Calculated properties

LiSe<sub>2</sub>Y (No. 156)
functional: r²SCAN+rVV10
ρ<sub>calc</sub>: 4.44 g/cm3
energy relative to the most stable decomposition products: 22 meV atom⁻¹
atomization energy per atom: 4.78 eV atom⁻¹

HfTi2N (Cmmm)
functional: r²SCAN
ρ<sub>calc</sub>: 8.07 g/cm3
energy relative to the most stable decomposition products: -24 meV atom⁻¹
atomization energy per atom: 6.25 eV atom⁻¹
electronic density of states at the Fermi level N(E<sub>F</sub>): 0.39 per eV per atom

As<sub>2</sub>SnZn<sub>2</sub> (No. 164)
functional: r²SCAN
ρ<sub>calc</sub>: 6.22 g/cm3
energy relative to the most stable decomposition products: 97 meV atom⁻¹
electronic density of states at the Fermi level N(E<sub>F</sub>): 0.09 per eV per atom

CsLa<sub>3</sub>Te<sub>4</sub> (No. 166)
functional: r²SCAN
ρ<sub>calc</sub>: 5.68 g/cm3
energy relative to the most stable decomposition products: 8 meV atom⁻¹
atomization energy per atom: 4.49 eV atom⁻¹
electronic density of states at the Fermi level N(E<sub>F</sub>): 0.46 per eV per atom